DFT results

Within r²SCAN, the (101) surface of Ba2ReO5 (space group Pnma) (ending in 2 O over Ba) is found to have a workfunction of 2.18 eV.

Zn$_2$Ta$_3$N(100) surface (space group P4$_1$32) (Zn termination above Ta) was studied in r²SCAN, where its workfunction equals 4.27 eV.

PtRhYSi$_2$(001) surface (space group P4/nmm) (Y termination above Pt) was studied in r²SCAN, where its workfunction equals 2.80 eV.

Nb$_3$MnSe$_6$(10$\bar{1}$0) surface (space group P6$_3$22) (Nb$_2$Se$_4$ termination above MnNb$_2$Se$_4$) was studied in r²SCAN, where its workfunction equals 4.56 eV.

Within r²SCAN, filled skutterudite Ru$_4$YP$_{12}$(211) surface (P termination above YRu$_2$) is found to have a workfunction of 4.16 eV.

Ti$_8$C$_4$O$_3$(110) surface (space group C2/m) (half a plane of Ti termination above C$_2$O, 4 Ti and C$_2$O$_2$) was studied in r²SCAN, where its workfunction equals 3.31 eV.

InAuTm(10$\bar{1}$0) surface (space group P$\bar{6}$2m) (half a plane of InAuTm termination above In) was studied in r²SCAN, where its workfunction equals 4.08 eV.

Within r²SCAN, Al$_2$Np(100) surface (space group Fd$\bar{3}$m) (2 Al termination above Np) is found to have a workfunction of 4.10 eV.

Within r²SCAN, the (110) surface of Cu2ZnSnS4 (space group I-4) (ending in CuSnS2 over S) is found to have a workfunction of 5.35 eV. When Cu2ZnSnS4 (I-4) is measured, the work function is 4.68 eV (single crystal, slight residual surface contamination, XPS).

Within r²SCAN, FeMnTi$_2$(110) surface (space group Fm$\bar{3}$m) (FeMnTi2 termination above FeMnTi2) is found to have a workfunction of 4.43 eV.

Within r²SCAN, WVTa(001) surface (space group Imma) (Ta termination above 2 W) is found to have a workfunction of 4.26 eV.

Within r²SCAN, Al$_2$Ir$_2$NiFeZr$_2$(101) surface (space group P$\bar{4}$m2) (half a plane of FeNi termination above 2 Zr) is found to have a workfunction of 3.40 eV.